compound	system	method	remark	enthalpy at 298 K relative to the separated reactants [kJ/mol]
intermediate of the gas-phase reaction HfCpCl3 + Si(NH2)4 → Hf(NH2)Cl3 + Si(NH2)3(cyclo[CHCHCHCHCH])	singlet, with both the old and the new bonds; second reactant: a molecular model of an amino group; surface modeled: silicon nitride	PBE0-D3(BJ)//ωB97X-D3(BJ)	not checked against measurements	62.7
prereaction complex for C6H5NH2(g) + SiCl(OSiH3)3(g) → HCl(g) + Si(OSiH3)3(NHC6H5)(g)	singlet; second reactant: a molecular model of a chloride; surface modeled: silica	r2SCAN-D4//ωB97X-D3(BJ)	not checked against measurements	-25.1
reactant complex for CH3CH2OH + cyclo[OSiH2OSiH2OSiH2OSiH2] → CH3CH2OSiH2OSiH2OSiH2OSiH2OH in the gas phase	singlet; second reactant: a molecular model of a siloxane ring of four Si; surface modeled: silica	PBE0-D3(BJ)//ωB97X-D3(BJ)	not checked against measurements	-25.7
intermediate in the gas-phase ligand metathesis VOCl3 + BH3 → VH(O)Cl2 + BH2Cl	singlet, both breaking and forming bonds present	ωB97M-V//ωB97X-D3(BJ)	not checked against measurements	-48.5
intermediate of the gas-phase abstraction RhCl3 + CH3 → RhCl2 + CH3Cl	doublet, with both the old and the new bonds	PW6B95-D3(BJ)//ωB97X-D3(BJ)	not checked against measurements; a ground state's spin is unsure	-195.1
reactant complex of the gas-phase reaction Hf(CH3O)3Cp + Si(NH2)4 → Hf(NHSi(NH2)3)(CH3O)3 + CpH	singlet; second reactant: a molecular model of an amino group; surface modeled: silicon nitride	PBE0-D3(BJ)//ωB97X-D3(BJ)	not checked against measurements	-44.2
pre-reactive complex for the protonolysis reaction MoOCl4 + CH3OH → MoO(CH3O)Cl3 + HCl in the gas phase	spin singlet	r2SCAN-D4//ωB97X-D3(BJ)	not checked against measurements	-62.7
product complex of the gas-phase reaction Al(CH3CH(CH3)O)(CH3)2 + Si(OH)2(OSiH3)2 → Al(OSi(OH)(OSiH3)2)(CH3)2 + CH3CH(CH3)OH	singlet; second reactant: a molecular model of a geminal silanol; surface modeled: silica	r2SCAN-D4//ωB97X-D3(BJ)	not checked against measurements	-155.3
reactant complex of the gas-phase ligand exchange Ni(CH2CHCH2)Cp + AlCl3 → NiCpCl + Al(CH2CHCH2)Cl2	spin singlet	r2SCAN-D4//ωB97X-D3(BJ)	not checked against measurements; spin-contaminated	-66.8
pre-reaction complex of the gas-phase ligand exchange HfCl4 + SiH3N(CH3)2 → Hf(N(CH3)2)Cl3 + SiH3Cl	spin singlet	ωB97M-V//ωB97X-D3(BJ)	not checked against measurements	-80.2
the reactant complex of the gas-phase addition VOCl3 + N2H4 → V(NH2NH)(OH)Cl3	singlet	PW6B95-D3(BJ)//ωB97X-D3(BJ)	not checked against measurements	-69.5
prereaction complex for the addition MoO2I2(g) + N2H4(g) → MoO(NH2NH)(OH)I2(g)	spin singlet	PBE0-D3(BJ)//ωB97X-D3(BJ)	not checked against measurements	-77.9
product adduct in the gas-phase ligand-exchange reaction of SiHCl3 with Al(C2H5)3 to give SiCl3CH2CH3 and AlH(C2H5)2	spin singlet	PBE0-D3(BJ)//ωB97X-D3(BJ)	not checked against measurements	-60.3
product complex of the gas-phase protolysis RuCp2 + CH3OH → Ru(CH3O)Cp + CpH	spin singlet	r2SCAN-D4//ωB97X-D3(BJ)	not checked against measurements	111.2
intermediate in the gas-phase ligand metathesis YCl3 + AlH3 → YHCl2 + AlH2Cl	singlet, both breaking and forming bonds present	PW6B95-D3(BJ)//ωB97X-D3(BJ)	not checked against measurements	-150.7
the reactant complex of the gas-phase ligand exchange WH2Cp2 + Al(CH3)2Cl → WHCp2Cl + AlH(CH3)2	singlet	PBE0-D3(BJ)//ωB97X-D3(BJ)	not checked against measurements	-92.2
the reactant complex of the gas-phase ligand exchange Pt(acac)2 + AlH3 → PtH(acac) + AlH2(acac)	singlet; acac: acetylacetonate	PBE0-D3(BJ)//ωB97X-D3(BJ)	not checked against measurements	-77.8
the reactant complex of the gas-phase oxygen transfer Ru(dmbd)(CO)2 + N2O → RuO(dmbd)(CO)2 + N2	singlet; dmbd: 2,3-dimethylbutadiene	r2SCAN-D4//ωB97X-D3(BJ)	not checked against measurements	-64.7
the product complex of the gas-phase reaction SiCl3(CH2CH2CH3) + Si(NH2)3 → SiCl2(CH2CH2CH3) + SiCl(NH2)3	doublet; second reactant: a molecular model of a K centre, which is a threefold Si with an unpaired electron; surface modeled: silicon nitride	PBE0-D3(BJ)//ωB97X-D3(BJ)	not checked against measurements	-58.5
pre-reactive complex for the protonolysis reaction TiCl4 + H2O2 → Ti(OOH)Cl3 + HCl in the gas phase	spin singlet	PBE0-D3(BJ)//ωB97X-D3(BJ)	not checked against measurements	-31.7
an intermediate of the gas-phase ligand exchange Ru(EtCp)2 + AlCl3 → Ru(EtCp)Cl + Al(EtCp)Cl2	singlet, with both the old and the new bonds	ωB97M-V//ωB97X-D3(BJ)	not checked against measurements	40.0
intermediate in the gas-phase ligand metathesis HfF4 + BH3 → HfHF3 + BH2F	singlet, both breaking and forming bonds present	PW6B95-D3(BJ)//ωB97X-D3(BJ)	not checked against measurements	-74.6
product adduct in the gas-phase ligand-exchange reaction of Hf(CH3O)4 with Al(CH3)3 to give Hf(CH3O)3(CH3) and Al(CH3O)(CH3)2	spin singlet	r2SCAN-D4//ωB97X-D3(BJ)	not checked against measurements	-178.5
reactant complex (RC) of the oxidative addition Co(CO)3(g) + CH3CH2I(g) → Co(C2H5)I(CO)3(g)	spin doublet	r2SCAN-D4//ωB97X-D3(BJ)	not checked against measurements	-78.2
gas-phase WOF4 + BH3 → WH(BH2O)F4 addition intermediate	singlet, both breaking and forming bonds present	PBE0-D3(BJ)//ωB97X-D3(BJ)	not checked against measurements	-55.0
gas-phase HfF4 + SiH2Cl2 silylation product complex before separation into Hf(SiHCl2)F3 and HF	spin singlet	PW6B95-D3(BJ)//ωB97X-D3(BJ)	not checked against measurements	153.3
the product complex of the gas-phase ligand exchange AlCl3 + AlI3 → AlCl2I + AlClI2	singlet	r2SCAN-D4//ωB97X-D3(BJ)	not checked against measurements	-116.4
the product complex of the gas-phase ligand exchange ZrF4 + AlH3 → ZrHF3 + AlH2F	singlet	ωB97M-V//ωB97X-D3(BJ)	not checked against measurements	-111.2
the product complex of the gas-phase silylation Rh(EtCp)(CO)2 + SiH4 → Rh(SiH3)(CO)2 + EtCpH	singlet; EtCpH: 1-ethylcyclopentadiene	PBE0-D3(BJ)//ωB97X-D3(BJ)	not checked against measurements	10.2
reactant complex of the gas-phase ligand exchange Ir(acac)(CO)2 + Al(CH3)2Cl → IrCl(CO)2 + Al(acac)(CH3)2	singlet; acac: acetylacetonate	r2SCAN-D4//ωB97X-D3(BJ)	not checked against measurements	-58.6
the reactant complex of the gas-phase oxidative addition Pt(CH3)2 + SiH2Cl2 → PtH(SiHCl2)(CH3)2	singlet	r2SCAN-D4//ωB97X-D3(BJ)	not checked against measurements	-85.6
reactant complex of the gas-phase oxygen transfer RhCp + N2O → RhOCp + N2	spin triplet	PBE0-D3(BJ)//ωB97X-D3(BJ)	not checked against measurements	-80.9